Computed values

crystal & system & functional & remark & result \\
\hline
LaAlO$_3$ in the amorphous state & one H2 molecule, guest stationary in the most stable position of one cell, its centre 2.4 Å from the nearest atom of the empty glass, nearest guest–host pair H–O at 2.29 Å & r²SCAN+rVV10 & a learned potential made the glass & q$_{Bader}$(molecule) -0.03 e; bond distance within the molecule 0.759 Å; displacement of the most displaced atom of the amorphous host 0.18 Å; strain energy of the glass network 0.06 eV \\
Nb$_2$O$_5$ in the amorphous state & one H2O molecule, at the TS, bottleneck of one cell, d(center–nearest atom) = 1.93 Å in the unperturbed host, guest–host d$_{min}$ = 1.69 Å for H···O & r²SCAN+rVV10 & a learned potential made the glass; for the intact gas, which may also react with the glass & q$_{Bader}$(molecule) 0.06 e; longest molecular bond length 0.981 Å; displacement of the most displaced atom of the amorphous host 0.46 Å; strain energy of the glass network 1.20 eV \\
TiSi$_2$O$_6$ in the amorphous state & one H2O molecule, guest stationary in the most stable position of one cell, its centre 2.14 Å from the nearest atom of the empty glass, nearest guest–host pair O–Ti at 2.24 Å & r²SCAN+rVV10 & a learned potential made the glass; bonds of the glass change & q$_{Bader}$(molecule) 0.04 e; longest molecular bond length 0.972 Å; displacement of the most displaced atom of the amorphous host 0.61 Å; strain energy of the glass network 0.51 eV \\
GeSe$_2$ in the amorphous state & one N2 molecule, at the TS, bottleneck of one cell, d(center–nearest atom) = 2.4 Å in the unperturbed host, guest–host d$_{min}$ = 2.90 Å for N···Se & r²SCAN+rVV10 & a learned potential made the glass; the top is approximate, as no saddle converged & q$_{Bader}$(molecule) -0.10 e; bond distance within the molecule 1.115 Å; displacement of the most displaced atom of the amorphous host 1.17 Å; strain energy of the glass network 0.65 eV \\
organosilica glass (SiCOH) with Si:CH3 = 3:1 (model composition Si$_{30}$C$_{10}$O$_{55}$H$_{30}$) & one HCl molecule, at the TS, bottleneck of one cell, d(center–nearest atom) = 1.07 Å in the unperturbed host, guest–host d$_{min}$ = 1.76 Å for H···O & r²SCAN+rVV10 & the glass is a bond-switching model; one of the path's saddles is unconfirmed, so the barrier may be too low; the top is approximate, as no saddle converged & q$_{Bader}$(molecule) -0.02 e; bond distance within the molecule 1.303 Å; displacement of the most displaced atom of the amorphous host 1.83 Å; strain energy of the glass network 0.59 eV \\
Y$_2$O$_3$ in the amorphous state & one triplet O2 molecule, static structure, most stable location in one simulation box, center-to-nearest-atom distance in undisturbed glass: 2.05 Å, shortest O···O contact: 2.58 Å & r²SCAN+rVV10 & a learned potential made the glass; bonds of the glass change; the search can miss sites where the gas takes an electron or reacts; the gas is partly an ion, which semilocal DFT favours & q$_{Bader}$(molecule) -0.39 e; molecular spin moment ratio μ$_{mol}$/μ$_{free}$ 0.81; bond distance within the molecule 1.261 Å; displacement of the most displaced atom of the amorphous host 1.23 Å; strain energy of the glass network 0.31 eV; residual E$_{strain}$ (gas removed) 0.19 eV \\
bond-switch-generated a-SiO$_2$ of normal density & one NO molecule, guest stationary in the most stable position of one cell, its centre 3.14 Å from the nearest atom of the empty glass, nearest guest–host pair N–O at 3.05 Å & r²SCAN+rVV10 & the glass is a bond-switching model; the search can miss sites where the gas takes an electron or reacts & q$_{Bader}$(molecule) -0.01 e; molecular spin moment ratio μ$_{mol}$/μ$_{free}$ 0.97; bond distance within the molecule 1.164 Å; displacement of the most displaced atom of the amorphous host 0.03 Å; strain energy of the glass network 0.00 eV \\
amorphous SiOCN with 11% H (modelled as Si40O40N18C10H14) & one triplet O2 molecule, at one cell's bottleneck, in a ring of 12 Si, 5 C, 4 N and 3 O atoms, centred 1.34 Å from the nearest atom of the undisturbed glass, closest contact O to H 2.14 Å, at the transition state & r²SCAN+rVV10 & the glass is a bond-switching model; the search can miss sites where the gas takes an electron or reacts; the barrier is only a lower bound for its path & q$_{Bader}$(molecule) -0.05 e; molecular spin moment ratio μ$_{mol}$/μ$_{free}$ 0.98; bond distance within the molecule 1.226 Å; displacement of the most displaced atom of the amorphous host 1.21 Å; strain energy of the glass network 0.37 eV \\
amorphous As2Se3 & one NH3 molecule, at one cell's lowest site, centred 1.93 Å from the nearest atom of the undisturbed glass, closest contact N to As 2.05 Å, at rest & r²SCAN+rVV10 & a learned potential made the glass; bonds of the glass change & q$_{Bader}$(molecule) 0.18 e; longest molecular bond length 1.035 Å; displacement of the most displaced atom of the amorphous host 1.23 Å; strain energy of the glass network 0.80 eV \\
amorphous GeS2 & one Cl2 molecule, at one cell's lowest site, centred 3.49 Å from the nearest atom of the undisturbed glass, closest contact Cl to S 2.54 Å, at rest & r²SCAN+rVV10 & a learned potential made the glass; for the intact gas, which may also react with the glass & q$_{Bader}$(molecule) -0.29 e; bond distance within the molecule 2.153 Å; displacement of the most displaced atom of the amorphous host 0.22 Å; strain energy of the glass network 0.10 eV \\